## monoclinic ordered Hf₀.₅Zr₀.₅O₂ [P2₁/c, no. 14], (001) slab, 5.4 Å slab
HSE06@PBE results
calculated min. direct gap: 5.234 eV

## tetragonal HfCdAs₂O₈ [I4̄m2, no. 119], (100) slab, 10.3 Å slab
MACE-MPA-0 (machine-learned potential) results
surface energy: 0.35 J/m2

## GeSSe [P3m1], sheet, 3 layers
HSE06+D3(BJ) results
remark: doubtful: the step to a band edge, which was taken from another method's bands, may not hold here
electron affinity: 5.37 eV

## 1T-lithium titanium disulfide, neutral antisite Li on the Ti sublattice (LiTi), relative to the pure elements, supercell of 36 atoms
RPBE results
remark: doubtful: it includes the strain energy of another functional's geometry
formation energy E_f: 1.08 eV

## C16 NiZr₂, Ta-on-Zr substitution (TaZr), sublattice concentration 1/16
LDA results
electronic DOS in a window of about ±0.4 eV centered on the Fermi energy: 1.153 states/eV per atom

## trigonal AlGaPSb [P3m1, no. 156]
GGA-PBEsol results
elastic constant C44: 27.42 GPa
Poisson's ratio (Voigt–Reuss–Hill average): 0.278
calculated Vickers hardness (empirical relation): 4.899 GPa
polycrystalline longitudinal sound velocity: 5.000 km/s
aggregate shear-wave velocity VS: 2.771 km/s
Debye temperature from elastic constants: 316.4 K

## monoclinic ZnCd₂MgS₄ [Cm, no. 8], (010) slab, 4.0 Å slab
GGA-PBEsol results
average nearest-neighbor distance ⟨dNN⟩: 2.331 Å
height difference between the highest and lowest nuclei in the film: 2.892 Å
min. internuclear distance: 2.242 Å

## monoclinic ordered Sn₀.₁Si₀.₉ [Cm, no. 8], neutral Si monovacancy (VSi) (site 8 of 9), Sn-rich environment, 30 atoms per supercell
RPBE results
remark: doubtful: it includes the strain energy of another functional's geometry
formation energy E_f: 3.47 eV